Simulation summary

| formula | space group | system | functional | remark | electron affinity [eV] |
|---|---|---|---|---|---|
| HgSb2 (110) | I41/amd | 8.2 Å film | r²SCAN+SOC | - | 3.80 |
| magnesium telluride (MgTe) | R-3m | sheet, 2 layers | HSE06+D3 | - | 2.92 |
| Sn2NiF6 (10-10) | P-3 | 5.1 Å film | HSE03 | - | 3.49 |
| SrAgVTe3 (001) | P21/m | 9.4 Å film | HSE06 | doubtful | 4.66 |